{"compound": "PtPdIn", "space_group": "C2/m", "system": "+5.4% shear strain between [010] and [001]", "method": "HSE06", "N(E) within ~0.2 eV of EF [states/eV per atom]": 0.247, "ΔE vs. the undeformed cell [meV atom⁻¹]": 9.997, "shear stress τ [GPa]": 3.596}
{"compound": "AgCu4Li5", "space_group": "Cmmm, orthorhombic", "system": "-0.75% uniaxial strain along [100]", "method": "HSE12", "N(E) within ~0.2 eV of EF [states/eV per atom]": 0.249, "ΔE vs. the undeformed cell [meV atom⁻¹]": 0.168, "uniaxial stress (+ tensile, − compressive) [GPa]": -0.530}
{"compound": "CuIrGa2", "space_group": "Fm-3m", "system": "on the lattice of LiIrGa2", "method": "LDA", "N(E) within ~0.2 eV of EF [states/eV per atom]": 0.395, "average band velocity magnitude at EF [10⁵ m/s]": 7.900}
{"compound": "GePdZr2", "space_group": "P4/mmm, tetragonal", "method": "HSE06", "N(E) within ~0.2 eV of EF [states/eV per atom]": 0.733, "average band velocity magnitude at EF [10⁵ m/s]": 4.250}
{"compound": "LaY4Ag", "space_group": "P4/mmm", "method": "HSE06", "N(E) within ~0.2 eV of EF [states/eV per atom]": 1.312, "VRH shear modulus G [GPa]": 20.50, "Young's modulus (Voigt–Reuss–Hill average) [GPa]": 52.27, "C11 [GPa]": 68.69, "C12 [GPa]": 25.65, "C13 [GPa]": 27.38}
{"compound": "Au6In", "space_group": "P4/mmm, tetragonal", "method": "r2SCAN+rVV10", "N(E) within ~0.2 eV of EF [states/eV per atom]": 0.308}
{"compound": "LaCo2B2", "space_group": "Fddd", "method": "PBEsol", "N(E) within ~0.2 eV of EF [states/eV per atom]": 0.460}
{"compound": "AuInPt", "space_group": "Imma, orthorhombic", "method": "PBEsol", "N(E) within ~0.2 eV of EF [states/eV per atom]": 0.218, "VRH shear modulus G [GPa]": 49.82, "Young's modulus (Voigt–Reuss–Hill average) [GPa]": 132.3, "Hill-averaged Poisson ratio": 0.328, "polycrystalline longitudinal elastic wave velocity vl [km/s]": 3.781, "vt (polycrystal) [km/s]": 1.914}
{"compound": "Co4MnY", "space_group": "F-43m, cubic", "method": "LDA+U+SOC", "N(E) within ~0.2 eV of EF [states/eV per atom]": 1.375, "largest on-site spin moment [μ_B]": 3.463, "largest magnitude of the atomic orbital moment μL [μ_B]": 0.092}
{"compound": "BaCdIn3", "space_group": "I-4m2, tetragonal", "method": "HSE06", "N(E) within ~0.2 eV of EF [states/eV per atom]": 0.271}
{"compound": "Rh3Ta", "space_group": "P6_3/mmc, hexagonal", "method": "r2SCAN", "N(E) within ~0.2 eV of EF [states/eV per atom]": 0.644}
{"compound": "CNO2Sc4", "space_group": "I4/mmm, tetragonal", "method": "OFR2", "N(E) within ~0.2 eV of EF [states/eV per atom]": 0.187}
{"compound": "KNi2Se2", "space_group": "I4/mmm", "system": "at 4 GPa", "method": "mBEEF", "N(E) within ~0.2 eV of EF [states/eV per atom]": 1.017}
{"compound": "ordered NbW0.5Mo0.5", "space_group": "P4mm, tetragonal", "method": "r2SCAN", "N(E) within ~0.2 eV of EF [states/eV per atom]": 0.578, "average band velocity magnitude at EF [10⁵ m/s]": 7.494, "polarization-averaged intraband plasma energy [eV]": 7.774, "bare in-plane plasma frequency ωp,ab [eV]": 7.919, "intraband plasma frequency ωp (E ∥ c) [eV]": 7.473, "mean ρ0 × λ over crystal directions [10⁻¹⁶ Ω m²]": 7.235}
{"compound": "RhSn2", "space_group": "Fm-3m, cubic", "method": "WC", "N(E) within ~0.2 eV of EF [states/eV per atom]": 0.396, "average band velocity magnitude at EF [10⁵ m/s]": 8.291}
{"compound": "Au3Cu5", "space_group": "Cmmm, orthorhombic", "system": "at 3 GPa", "method": "WC", "N(E) within ~0.2 eV of EF [states/eV per atom]": 0.293}